{"formula": "gas-phase dissociative ionization e⁻ + BiMe2 → BiMe + CH3⁺ + 2 e⁻", "xc": "CCSD(T)//ωB97X-D3(BJ)", "remark": "not checked against measurements", "E_th (thermochemical, 0 K) [eV]": 11.51}
{"formula": "CSi", "sg": "P63mc", "case": "C self-interstitial at the C-core basal 90° Shockley partial, 4H polytype, Burgers vector 1/3⟨1-100⟩, line along ⟨11-20⟩, glide plane (0001), core structure: glide set, with the double-period reconstruction, one defect per 12.3 Å of line", "xc": "r2SCAN", "remark": "not checked against measurements", "(0/-1) transition level above the bulk valence band maximum for the defect at the dislocation core [eV]": 1.69, "+2/+1 charge-state transition energy in the bulk crystal, away from the dislocation, referenced to the bulk valence band edge [eV]": 0.63, "+1/0 charge-state transition energy in the bulk crystal, away from the dislocation, referenced to the bulk valence band edge [eV]": 1.13, "0/-1 charge-state transition energy in the bulk crystal, away from the dislocation, referenced to the bulk valence band edge [eV]": 2.22, "-1/-2 charge-state transition energy in the bulk crystal, away from the dislocation, referenced to the bulk valence band edge [eV]": 2.32}
{"formula": "clean Si(100)-p(2×2) surface with buckled dimers", "case": "etch step CH2F2(g) → CH2F (on 1 Si) + F (on 1 Si) (CH2F2 breaking its C-F bond), A_cell = 1.18 nm²", "xc": "r2SCAN+rVV10", "zero-point contribution to the activation barrier measured from the adsorbed reactant [eV]": -0.05, "ΔZPE (separated reactants → TS) [eV]": -0.03, "ZPE correction to the reactant adsorption energy [eV]": 0.02, "zero-point vibrational energy (ZPVE) contribution to the reaction energy from isolated reactants to product [eV]": -0.01}
{"formula": "gas-phase dissociative electron attachment e⁻ + SiMe3(CH2Ph) → SiMe2(CH2Ph) + CH3⁻", "xc": "r2SCAN-D4//ωB97X-D3(BJ)", "remark": "not checked against measurements", "E_th (thermochemical, 0 K) [eV]": 3.73}
{"formula": "Langmuir–Hinshelwood step Zn(C2H5)2* + MoOF4* → Zn(C2H5)2F* + MoOF3* on Mo(110)", "xc": "optB88-vdW//rev-vdW-DF2", "remark": "this method puts whole depositions too far uphill; a bond is so stretched that an adsorbate may be little more than its pieces", "surface reaction energy ΔE, each adsorbate in its own cell [eV]": -0.36}
{"formula": "a-HfO2 (6.7 OH/nm²)", "case": "reaction [C4H9S]* + MoCl5 → Cl* + [C4H9S]MoCl4 at a full inhibitor layer of butanethiol (bound by BuSH + OH* → C4H9S* + H2O; 3.3 per nm²), A = 1.19 nm², P = 10 Pa", "xc": "transition-state theory on r2SCAN+rVV10", "remark": "not checked against measurements; an unconfirmed saddle; in the adsorbed product the ligand only bridges to the surface; one patch of a glass that a learned potential made; the separated products may be too high; with estimated vibrations", "log10 of net reaction events per site per second at 250 °C, disregarding competing reactions": 4.1, "log10 of net reaction events per site per second at 400 °C, disregarding competing reactions": 4.1, "log10 of net reaction events per site per second at 550 °C, disregarding competing reactions": 4.0}
{"formula": "reaction Rh(MeCp)* → Rh(cyclo[C(CH2)CHCHCHCH])* + H* on Rh(111)", "xc": "harmonic transition-state theory on optB88-vdW//rev-vdW-DF2", "remark": "the same calculation in rev-vdW-DF2 missed its lab check on barriers", "decadic logarithm of the forward rate coefficient in s⁻¹ at 200 °C": 3.8, "decadic logarithm of the forward rate coefficient in s⁻¹ at 300 °C": 5.3, "decadic logarithm of the forward rate coefficient in s⁻¹ at 400 °C": 6.4, "log₁₀(k_−1/s⁻¹), reverse step, per site with θ = 1 for each reacting adsorbate, T = 300 °C": 4.8}
{"formula": "gas-phase reaction Ni(Me-amd)2 → Ni(CH3NC(CH3)NCH2) + HMe-amd", "case": "HMe-amd: N,N'-dimethylacetamidine, Me-amd: N,N'-dimethylacetamidinate", "xc": "rev-vdW-DF2//PBE0-D3(BJ)", "remark": "not checked against measurements; a ground state's spin is unsure", "ΔH_r(T = 298 K) [kJ/mol]": 245.9}